SnS-type SnTe monolayer, at +1% biaxial strain, uniform polarization reversal at fixed lattice, at the transition state
functional: r²SCAN+rVV10
remark: not checked against measurements
smallest Sn-Te separation for Sn atoms having 5 neighbors: 2.89 Å
longest Sn–Te contact around Sn in 5-fold coordination: 3.41 Å